DFT results

## clean Si(111)-2×2 with adatoms, band of the bend of SiH bonded to four Si (2 modes per cell) at the reacting site after the step SiH4(g) → SiH3* + H* (at an adatom and the nearest rest atom (bare Si and bare Si)), 1.5 nm² supercell
r²SCAN+rVV10 results
remark: the product may have lower forms
lowest harmonic normal-mode frequency within the band: 572 1/cm
harmonic frequency ω of the band's highest-frequency mode: 577 1/cm

## hydroxylated (10-10)-oriented wurtzite ZnO surface with 3.0 × 10¹⁴ terminal OH, 3.0 × 10¹⁴ bridging OH and 3.0 × 10¹⁴ H2O per cm², band of the torsion of OH bonded to Zn (4 modes per cell), 1.3 nm² supercell
r²SCAN+rVV10 results
remark: such values missed their lab check in r2SCAN+rVV10
lowest harmonic normal-mode frequency within the band: 450 1/cm
harmonic frequency ω of the band's highest-frequency mode: 465 1/cm

## a-SiO2 surface at a coverage of 4.1 OH/nm², band of the O-H stretch of OH bonded to Si (2 modes per cell) at the reacting site before the step O-H* + Si(nPr)Cl3 → O-Si(nPr)Cl2* + HCl, 1.5 nm² supercell
r²SCAN+rVV10 results
remark: such values missed their lab check in r2SCAN+rVV10; one small patch, and a learned potential made the glass
lowest harmonic normal-mode frequency within the band: 3831 1/cm
harmonic frequency ω of the band's highest-frequency mode: 3861 1/cm
harmonic vibrational frequency for an electric field normal to the surface: 3859 1/cm
IR frequency in the harmonic approximation, with the E-field along the surface: 3835 1/cm

## β-Si3N4(0001) functionalized with NH2 at 6.0/nm² and NH at 6.0/nm², band of the bend of CH bonded to two C and Hf (mixed with the C-C stretch of CH bonded to two C and Hf; the 3rd highest in wavenumber of 5 such; 6 modes per cell) at the reacting site after the step N-H* + Hf(MeCp)2Me(OMe) → N-Hf(MeCp)2(OMe)* + CH4, 1.5 nm² supercell
r²SCAN+rVV10 results
remark: such values missed their lab check in r2SCAN+rVV10; the product may have lower forms
lowest harmonic normal-mode frequency within the band: 1051 1/cm
harmonic frequency ω of the band's highest-frequency mode: 1108 1/cm
harmonic vibrational frequency for an electric field normal to the surface: 1084 1/cm
IR frequency in the harmonic approximation, with the E-field along the surface: 1079 1/cm

## otherwise hydrogen-covered (11-20) face of 4H-SiC, band of the bend of SiH bonded to three C (6 modes per cell) at the reacting site before the step SiH4(g) → SiH3* + H* (at two bonded surface atoms (bare Si and bare C)), 1.1 nm² supercell
r²SCAN+rVV10 results
remark: less sure, as it couples to atoms that were held
lowest harmonic normal-mode frequency within the band: 771 1/cm
harmonic frequency ω of the band's highest-frequency mode: 843 1/cm
harmonic vibrational frequency for an electric field normal to the surface: 787 1/cm
IR frequency in the harmonic approximation, with the E-field along the surface: 803 1/cm

## uncovered (0001) face of ruthenium, band of the antisymmetric C-H stretch of CH3 bonded to C (2 modes per cell) at the reacting site after the step EtSH → SEt* + H* (EtSH dissociates at a bond to H), 1.0 nm² supercell
r²SCAN+rVV10 results
remark: such values missed their lab check in r2SCAN+rVV10; the product may have lower forms
lowest harmonic normal-mode frequency within the band: 3088 1/cm
harmonic frequency ω of the band's highest-frequency mode: 3094 1/cm

## hydroxylated tetragonal SrTiO3(001), SrO-ended, with 3.3 OH that bridge two Sr and 3.3 lattice OH per nm², band of the skeletal bend at OH bonded to two Sr and Ti (mixed with the skeletal bend at OH bonded to two Sr; 3 modes per cell), 1.2 nm² cell
r²SCAN+rVV10 results
remark: such values missed their lab check in r2SCAN+rVV10; the real surface's full reconstruction is left out; less sure, as it couples to atoms that were held
lowest harmonic normal-mode frequency within the band: 466 1/cm
harmonic frequency ω of the band's highest-frequency mode: 471 1/cm

## Ge(100)-(2×1) with the dangling bond of each dimer atom saturated by H, band of the umbrella of CH3 bonded to C (mixed with the wag of CH2 bonded to C and N; 3 modes per cell) at the reacting site after the step Ge-H* + Hf(NEtMe)4 → Ge-Hf(NEtMe)3* + HNEtMe, 1.3 nm² supercell
r²SCAN+rVV10 results
remark: the product may have lower forms
lowest harmonic normal-mode frequency within the band: 1383 1/cm
harmonic frequency ω of the band's highest-frequency mode: 1399 1/cm
harmonic vibrational frequency for an electric field normal to the surface: 1390 1/cm
IR frequency in the harmonic approximation, with the E-field along the surface: 1398 1/cm

## clean (-111) facet of m-HfO2, band of the umbrella of CH3 bonded to N (mixed with the antisymmetric deformation of CH3 bonded to N; 2 modes per cell) at the reacting site after the step SiMe3(NMe2) → SiMe3* + NMe2*, 1.3 nm² supercell
r²SCAN+rVV10 results
remark: such values missed their lab check in r2SCAN+rVV10; the product may have lower forms
lowest harmonic normal-mode frequency within the band: 1424 1/cm
harmonic frequency ω of the band's highest-frequency mode: 1448 1/cm

## ZrO2(-111) (monoclinic, hydroxylated, terminal OH 2.3/nm², bridging OH 2.3/nm², H2O 2.3/nm²), band of the torsion of OH2 bonded to Zr (3 modes per cell), 1.3 nm² supercell
r²SCAN+rVV10 results
remark: such values missed their lab check in r2SCAN+rVV10
lowest harmonic normal-mode frequency within the band: 513 1/cm
harmonic frequency ω of the band's highest-frequency mode: 518 1/cm

## OH-terminated α-Al2O3(0001) with 15.3 bridging OH nm⁻², band of the bend of OH bonded to two Al (mixed with the rock of CH3 bonded to Si; the 2nd highest in wavenumber of 3 such; 2 modes per cell) at the reacting site after the step O-H* + SiMe3Cl → O-SiMe3* + HCl, 1.4 nm² supercell
r²SCAN+rVV10 results
remark: such values missed their lab check in r2SCAN+rVV10; the product may have lower forms
lowest harmonic normal-mode frequency within the band: 844 1/cm
harmonic frequency ω of the band's highest-frequency mode: 868 1/cm
harmonic vibrational frequency for an electric field normal to the surface: 868 1/cm
IR frequency in the harmonic approximation, with the E-field along the surface: 853 1/cm